Task: estimate the HSE06 result for nickel substituting for titanium in tetragonal SrTiO3 (charge -1, spin 1/2, about C1 symmetry, nucleus: Ti with 6 O at 1.89 to 2.04 Å, 3.89 Å from the atom with the most spin) (remark: some of the distortion may be the host's own).
Answer: net spin on the atom (in its Voronoi cell) 0.002 electrons, net p spin on the atom (in its PAW sphere) -0.001 electrons and net d spin on the atom (in its PAW sphere) 0.003 electrons

Q: What does r2SCAN on HSE06 geometries give for a substitutional zinc atom complexed with a chromium interstitial in diamond cubic Si (No. 227) (charge -1, spin 5/2, about C3v symmetry, nucleus: Si with 3 Si at 2.34 to 2.38 Å, 1 Zn at 2.45 Å and 1 Cr at 2.68 Å, 2.68 Å from the atom with the most spin, mean of 3 alike)?
A: The net spin on the atom (in its Voronoi cell) is 0.059 electrons.

Q: What does HSE06 give for Pt on Si's site in 4H-SiC (P63mc) (4H polytype, charge 0, spin 1, on the hexagonal site of Si, about Cs symmetry, nucleus: Si with 4 C at 1.85 to 1.89 Å, 3.13 Å from the atom with the most spin, mean of 2 alike) (remark: the ground state is unsure)?
A: The net spin on the atom (in its Voronoi cell) is 0.026 electrons, the net s spin on the atom (in its PAW sphere) is 0.002 electrons, the net p spin on the atom (in its PAW sphere) is 0.002 electrons and the net d spin on the atom (in its PAW sphere) is 0.007 electrons.

Q: What does r2SCAN on HSE06 geometries give for a substitutional palladium atom in diamond (C) (charge -1, spin 3/2, about Td symmetry, nucleus: C with 4 C at 1.52 to 1.54 Å, 5.06 Å from the atom with the most spin, mean of 12 alike)?
A: The net spin on the atom (in its Voronoi cell) is 0.007 electrons.

Task: estimate the DD-PBE0 on HSE06 geometries result for Al on La's site next to Al on La's site in hexagonal La2O3 (P-3m1) (charge +1, spin 1/2, about C1 symmetry, nucleus: La with 7 O at 2.35 to 2.81 Å, 2.81 Å from the atom with the most spin, mean of 2 alike).
Answer: net spin on the atom (in its Voronoi cell) -0.005 electrons

Task: estimate the HSE06 result for lutetium substituting for hafnium complexed with tungsten substituting for hafnium in monoclinic HfO2 (No. 14) (charge -1, spin 1, about C1 symmetry, nucleus: Hf with 7 O at 2.04 to 2.24 Å, 3.41 Å from the atom with the most spin).
Answer: net spin on the atom (in its Voronoi cell) 0.006 electrons and net d spin on the atom (in its PAW sphere) 0.005 electrons

Task: estimate the HSE06 result for Hf on Si's site next to Hf on Si's site in α-quartz SiO2 (P3221) (charge +1, spin 1/2, about C1 symmetry, nucleus: Hf with 6 O at 1.90 to 2.84 Å, part of the defect, 2.14 Å from the atom with the most spin).
Answer: net spin on the atom (in its Voronoi cell) -0.020 electrons, net s spin on the atom (in its PAW sphere) -0.001 electrons, net p spin on the atom (in its PAW sphere) -0.001 electrons and net d spin on the atom (in its PAW sphere) -0.021 electrons

Task: estimate the DD-PBE0 on HSE06 geometries result for interstitial vanadium (V, which isn't a vacancy) in zinc-blende SiGe (F-43m) (an ordered alloy, charge +1, spin 2, about Td symmetry, nucleus: Ge with 4 Si at 2.40 to 2.46 Å and 1 V at 2.81 Å, 2.81 Å from the atom with the most spin, mean of 6 alike) (remark: the ground state is unsure; a mean over unlike nuclei or directions).
Answer: net spin on the atom (in its Voronoi cell) 0.072 electrons

Task: estimate the r2SCAN on HSE06 geometries result for Ti on Hf's site next to Y on Hf's site in HfZrO4 (Pc) (polar orthorhombic phase, Hf and Zr in alternate (001) planes, charge 0, spin 1/2, about C1 symmetry, nucleus: Hf with 7 O at 2.09 to 2.21 Å, 2.13 Å from the atom with the most spin) (remark: a lower, rearranged state exists).
Answer: net spin on the atom (in its Voronoi cell) -0.009 electrons

Task: estimate the r2SCAN on HSE06 geometries result for Ga on P's site in zinc-blende InP (F-43m) (charge 0, spin 1, about C3v symmetry, nucleus: P with 4 In at 2.53 to 2.56 Å, 4.34 Å from the atom with the most spin, mean of 3 alike) (remark: the ground state is unsure).
Answer: net spin on the atom (in its Voronoi cell) 0.027 electrons

Q: What does PBEsol on HSE06 geometries give for hafnium substituting for zirconium complexed with interstitial oxygen in baddeleyite (ZrO2) (charge -1, spin 1/2, about C1 symmetry, nucleus: Hf with 7 O at 2.05 to 2.26 Å, part of the defect, 3.23 Å from the atom with the most spin) (remark: this charge is never the stable one)?
A: The net spin on the atom (in its Voronoi cell) is -0.003 electrons.

Q: What does HSE06 give for strontium substituting for gallium in beta-Ga2O3 (charge +2, spin 3/2, on the Ga site with 6 O at a mean 2.00 Å, about Cs symmetry, nucleus: Ga with 4 O at 1.81 to 1.87 Å, 3.89 Å from the atom with the most spin, mean of 2 alike) (remark: a lower, rearranged state exists; a state with opposed spins is lower; the ground state is unsure)?
A: The net spin on the atom (in its Voronoi cell) is -0.003 electrons, the net s spin on the atom (in its PAW sphere) is -0.003 electrons, the net p spin on the atom (in its PAW sphere) is -0.005 electrons and the net d spin on the atom (in its PAW sphere) is 0.004 electrons.

Q: What does DD-PBE0 on HSE06 geometries give for boron substituting for silicon complexed with the oxygen vacancy in HfSiO4 (No. 141) (charge 0, spin 1/2, about Cs symmetry, nucleus: Hf with 7 O at 2.10 to 2.26 Å, with the most spin)?
A: The net spin on the atom (in its Voronoi cell) is 0.330 electrons.

Task: estimate the DD-PBE0 on HSE06 geometries result for Mo on In's site next to Si on In's site in bixbyite In2O3 (Ia-3) (charge +2, spin 1, on the In site with 6 O at a mean 2.19 Å and the In site with 6 O at a mean 2.19 Å, about C1 symmetry, nucleus: Mo with 6 O at 1.92 to 2.27 Å, part of the defect and with the most spin).
Answer: net spin on the atom (in its Voronoi cell) 1.605 electrons

Q: What does PBEsol on HSE06 geometries give for interstitial Ti in diamond-cubic Ge (Fd-3m) (at the measured lattice, charge +1, spin 3/2, about Td symmetry, nucleus: Ge with 4 Ge at 2.45 Å, 8.49 Å from the atom with the most spin, mean of 12 alike)?
A: The net spin on the atom (in its Voronoi cell) is 0.003 electrons.

Q: What does r2SCAN on HSE06 geometries give for aluminum substituting for silicon complexed with aluminum substituting for silicon in zircon-type ZrSiO4 (charge -1, spin 1/2, about Cs symmetry, nucleus: Si with 4 O at 1.62 to 1.63 Å, 3.55 Å from the atom with the most spin, mean of 2 alike) (remark: this charge is never the stable one)?
A: The net spin on the atom (in its Voronoi cell) is -0.001 electrons.

Task: estimate the PBEsol on HSE06 geometries result for tellurium substituting for phosphorus complexed with the phosphorus vacancy in cubic GaP (charge +1, spin 1/2, about C1 symmetry, nucleus: Te with 4 Ga at 2.62 to 2.89 Å, part of the defect, 4.24 Å from the atom with the most spin) (remark: this charge is never the stable one).
Answer: net spin on the atom (in its Voronoi cell) 0.014 electrons

Task: estimate the PBEsol on HSE06 geometries result for indium substituting for tin complexed with antimony substituting for tin in rutile SnO2 (No. 136) (charge +1, spin 1/2, about Cs symmetry, nucleus: Sn with 6 O at 1.99 to 2.15 Å, 2.15 Å from the atom with the most spin).
Answer: net spin on the atom (in its Voronoi cell) -0.005 electrons

Q: What does HSE06 give for sulfur substituting for arsenic complexed with the gallium vacancy in zincblende GaAs (charge 0, spin 1, about Cs symmetry, nucleus: Ga with 4 As at 2.46 to 2.48 Å, 4.5 Å from the atom with the most spin, mean of 2 alike) (remark: the ground state is unsure)?
A: The net spin on the atom (in its Voronoi cell) is 0.034 electrons, the net s spin on the atom (in its PAW sphere) is 0.002 electrons, the net p spin on the atom (in its PAW sphere) is 0.021 electrons and the net d spin on the atom (in its PAW sphere) is 0.005 electrons.

Task: estimate the PBEsol on HSE06 geometries result for silicon substituting for yttrium complexed with the oxygen vacancy in cubic Y2O3 (No. 206) (charge +2, spin 1/2, on the Y site with 6 O at a mean 2.28 Å, about C1 symmetry, nucleus: Y with 5 O at 2.19 to 2.41 Å, 4.08 Å from the atom with the most spin).
Answer: net spin on the atom (in its Voronoi cell) 0.216 electrons

Task: estimate the PBEsol on HSE06 geometries result for rhodium substituting for gallium in InGaZnO4 (No. 10) (Ga and Zn ordered in rows, charge 0, spin 1, about Cs symmetry, nucleus: Rh with 5 O at 2.01 to 2.05 Å, part of the defect and with the most spin).
Answer: net spin on the atom (in its Voronoi cell) 1.332 electrons

Q: What does HSE06 give for palladium substituting for magnesium in rocksalt MgO (charge 0, spin 1, about Oh symmetry, nucleus: Pd with 6 O at 2.20 Å, part of the defect and with the most spin)?
A: The net spin on the atom (in its Voronoi cell) is 1.364 electrons, the net s spin on the atom (in its PAW sphere) is -0.003 electrons, the net p spin on the atom (in its PAW sphere) is -0.006 electrons and the net d spin on the atom (in its PAW sphere) is 1.373 electrons.

Q: What does HSE06 give for germanium substituting for aluminum complexed with the nitrogen vacancy in wurtzite AlN (No. 186) (charge -1, spin 1/2, about Cs symmetry, nucleus: Al with 4 N at 1.89 to 1.90 Å, 3.27 Å from the atom with the most spin, mean of 2 alike) (remark: this charge is never the stable one)?
A: The net spin on the atom (in its Voronoi cell) is 0.006 electrons, the net s spin on the atom (in its PAW sphere) is 0.002 electrons and the net p spin on the atom (in its PAW sphere) is 0.003 electrons.

Q: What does HSE06 give for gallium substituting for titanium complexed with a hydrogen interstitial in rutile (TiO2) (charge -1, spin 1/2, about C1 symmetry, nucleus: Ti with 6 O at 1.86 to 2.05 Å, 2.88 Å from the atom with the most spin)?
A: The net spin on the atom (in its Voronoi cell) is 0.067 electrons, the net s spin on the atom (in its PAW sphere) is 0.001 electrons and the net d spin on the atom (in its PAW sphere) is 0.067 electrons.

Q: What does DD-PBE0 on HSE06 geometries give for cobalt substituting for silicon in sinoite (Si2N2O) (charge 0, spin 5/2, about C1 symmetry, nucleus: Si with 1 O at 1.60 Å and 3 N at 1.72 to 1.73 Å, 3.21 Å from the atom with the most spin)?
A: The net spin on the atom (in its Voronoi cell) is 0.012 electrons.